First-principles data

Crystal & Functional & Remark & Result \\
\hline
orthorhombic MoO$_{3}$(100)/tetragonal BiOF(001) & r²SCAN+rVV10 & - & W$_{sep}$ 0.275 J/m²; shortest interfacial contact distance 3.03 Å; interface dipole (ID) 0.183 eV \\
cubic GaAs(110)/orthorhombic Bi$_{2}$Al$_{4}$O$_{9}$(100), coincidence cell 2 & r²SCAN+rVV10 & - & W$_{sep}$ 0.599 J/m²; shortest interfacial contact distance 1.83 Å; interface dipole (ID) 1.79 eV \\
tetragonal HfSiS(001)/cubic BaS(100) & r²SCAN+rVV10 & this method failed a lab check: work of separation & W$_{sep}$ 0.358 J/m² \\
Tl(0001)/ScPO$_{4}$(100) (zircon structure) & r²SCAN+rVV10 & this method failed a lab check: a work of adhesion's change between two substrates & W$_{sep}$ 0.390 J/m²; work of adhesion W$_{ad}$ (at most 2γ_metal) 0.391 J/m²; contact angle 99.6 ° \\
monoclinic Ga$_{2}$O$_{3}$(100)/tetragonal LuPO$_{4}$(110) & r²SCAN+rVV10 & - & W$_{sep}$ 0.831 J/m²; shortest interfacial contact distance 2.01 Å; interface dipole (ID) -0.424 eV \\
P21 HfZrO4(001) [ferroelectric hafnia (100)] on Fm-3m BaSe(100) & r²SCAN+rVV10 & - & W$_{sep}$ 0.882 J/m²; shortest interfacial contact distance 2.59 Å; interface dipole (ID) 1.82 eV \\
cubic LiBr(110)/cubic La$_{2}$Zr$_{2}$O$_{7}$(110) & r²SCAN+rVV10 & - & W$_{sep}$ 0.630 J/m²; shortest interfacial contact distance 1.82 Å; interface dipole (ID) 0.607 eV \\
tetragonal BaWO$_{4}$(101)/hexagonal CdSe(10$\bar{1}$0) & r²SCAN+rVV10 & - & W$_{sep}$ 0.457 J/m²; shortest interfacial contact distance 2.29 Å; interface dipole (ID) -1.55 eV \\
P63/mmc Mg(0001) on P63/mmc La(0001) & r²SCAN+rVV10 & - & W$_{sep}$ 1.52 J/m²; shortest interfacial contact distance 3.18 Å; junction contact potential 0.485 eV \\
cubic NaF(100)/trigonal MgO$_{2}$H$_{2}$(0001) & r²SCAN+rVV10 & - & W$_{sep}$ 0.447 J/m²; shortest interfacial contact distance 1.74 Å; interface dipole (ID) 0.462 eV \\
hexagonal Ru(10$\bar{1}$0)/cubic HfPdSn(110) & r²SCAN+rVV10 & this method failed a lab check: work of separation & W$_{sep}$ 4.24 J/m² \\
cubic CaF$_{2}$(110)/orthorhombic SrTa$_{2}$O$_{6}$(001), coincidence cell 2 & r²SCAN+rVV10 & - & W$_{sep}$ 0.915 J/m²; shortest interfacial contact distance 2.19 Å; interface dipole (ID) -0.829 eV \\